O2(a) → 2 O(a) step on a Mo5Si3(110) slab with Si termination
functional: r2SCAN+rVV10//rev-vdW-DF2
remark: not checked against measurements
reaction energy for separately adsorbed reactants and products: -4.65 eV

SiF2* dissociation to SiF* + F* on O/Mo(110) with 10.7 O atoms/nm², surface cell area 1.12 nm²
functional: RPBE//rev-vdW-DF2
remark: not checked against measurements; the layer rearranges into a higher form than its reference, and a lower one may exist; the layer has a lower arrangement that the search missed
reaction energy for separately adsorbed reactants and products: -0.25 eV

H-transfer step from adsorbed CH2NC(CH3)NC to the Ni(111) surface, CH2NC(CH3)NC* → CHNC(CH3)NC* + H*
functional: r2SCAN+rVV10//rev-vdW-DF2
remark: not checked against measurements
reaction energy for separately adsorbed reactants and products: -0.24 eV

breakup of surface-bound ScCl2 into an adsorbed ScCl fragment and one chlorine adatom on the scandium/silicon-terminated (010) face of ScSi (c the shortest axis, b the longest)
functional: r2SCAN+rVV10//rev-vdW-DF2
remark: this method puts whole depositions too far uphill; the program warned about an electronic state
reaction energy for separately adsorbed reactants and products: 0.85 eV

a-SiO2 with an OH site density of 4.1 sites/nm², reaction [C4H10O2Si]H* + MoCl5 → [C4H10O2Si]MoCl4* + HCl at a full inhibitor layer of butyltrihydroxysilane (bound by Si(nBu)(OH)3 + H* → SiC4H11O2* + H2O; 2.8 per nm²), less one molecule per cell,, 1.45 nm² supercell
functional: HSE06-D3(BJ)//r2SCAN+rVV10
remark: not checked against measurements; one patch of a glass that a learned potential made; the separated products may be too high; the slab has a lower form
reaction energy between isolated reactants and isolated products: -0.47 eV

decomposition of adsorbed Al(CH3CH(CH2)CH3)2Cl to adsorbed Al(CH3CH(CH2)CH3)2 and adsorbed Cl on Al3Sc(111) terminated by both Al and Sc
functional: optB88-vdW//rev-vdW-DF2
remark: this method puts whole depositions too far uphill
reaction energy for separately adsorbed reactants and products: -0.05 eV

the reaction Nb(CH3)3Cl2* → Nb(CH3)2Cl2* + CH3* on Si-terminated NbSi2(10-12)
functional: RPBE//rev-vdW-DF2
remark: this method puts whole depositions too far uphill; the surface itself rearranges
reaction energy for separately adsorbed reactants and products: -1.63 eV

the reaction SiCl2N(CH3)2* → N(CH3)2* + SiCl2* on Si-terminated ZrSi2(021) (axes c < a < b)
functional: optB88-vdW//rev-vdW-DF2
remark: not checked against measurements
reaction energy for separately adsorbed reactants and products: -0.44 eV